Calculated properties

Formula, Case, Functional, Remark, Result
clean wurtzite ZnO(10-10) surface, "etch step *OH + *OH → *O + H2O(g) (H2O forming from OH and a neighbouring OH; once the site has reacted with 2 HBr), 1.34 nm² surface cell", r2SCAN+rVV10, charges from the smooth valence density, QTAIM charge of the reacting H atom in the transition state 0.64 e
thermal MoOCl4/SiHCl3/H2 ALD process for MoSi2 on the Si-terminated (10-11) face of hexagonal MoSi2, "doses: 10 Pa for 2 s then 100 Pa for 10 s then 100 Pa for 10 s, with 5 s purges", a mean-field microkinetic model on RPBE//rev-vdW-DF2 (worse than guessing on published processes), "this model missed its lab check; some by-products' volatility is assumed; saturation is unsure, as dense layers rebuild the surface; no growth of MoSi2, with solid MoCl2 favoured; that may be false, as this functional puts deposition too far uphill", net number of Mo atoms deposited per unit area per cycle at 100 °C -0.040 atoms/nm²; net number of Si atoms deposited per unit area per cycle at 100 °C -0.080 atoms/nm²
isolated Ru adatom at the B step of Ru(0001) (triangular microfacet) whose edge row has Ta in every third site, -, transition-state theory on RPBE with PBEsol's prefactor, the same calculation in r2SCAN+rVV10 missed its lab check on barriers; the added element's arrangement is assumed, rate constant k(25 °C) per path for terrace hops 2.9 s⁻¹; rate constant k(100 °C) per path for terrace hops 790 s⁻¹; rate constant k(250 °C) per path for terrace hops 470000 s⁻¹; rate constant k(400 °C) per path for terrace hops 1.6e+07 s⁻¹
aluminium nitride (AlN), "iridium substituting for aluminum (IrAl), total spin moment of 0 μB in the +2 charge state and 1 μB in the +1 charge state", HISS, -, total mass-weighted distortion ΔQ (+2/+1) 1.38 amu^½ Å; ΔR_max between charge states +2 and +1 0.14 angstrom